Simulation summary

PBEsol run on Cs2SbOCl5 (I4mm, No. 107) (remark: without LO-TO splitting) finished: highest Γ-point phonon frequency = 756 cm^-1
HSE06 run on NbCu (P63/mmc) finished: formation energy = 0.7 eV per atom
PBEsol run on Sc2GaAlN4 (P2/m, No. 10) finished: bulk modulus B_0 = 227 GPa
rVV10 run on Sn2SSe3 (P-3m1, No. 164) finished: calculated energy gap = 0.3 eV
HSE06 run on CsCoO2 (P4/nmm, No. 129) (remark: not the ground state) finished: calculated energy gap = 2.7 eV
r²SCAN run on BaCaGa (I4mm, No. 107) finished: D_calc = 3.792 g/cc, ⟨d_NN⟩ = 3.259 Å, a = 3.908 Å, unit cell dimension c = 14.17 Å, Ga-site bond length averaged over the 12 nearest neighbours = 3.513 Å
PBEsol+SOC run on La2FeSn (R3m, No. 160) (remark: not the ground state) finished: density of electronic states g(E) within roughly 0.2 eV on either side of the Fermi level = 1.625 states/eV per atom, maximum spin magnetic moment on a single atom = 2.158 μB, maximum absolute m_orb over all atomic sites = 0.136 μB
r²SCAN run on AgTlS (P3m1), on the lattice of KTlS finished: calculated energy gap = 0.5 eV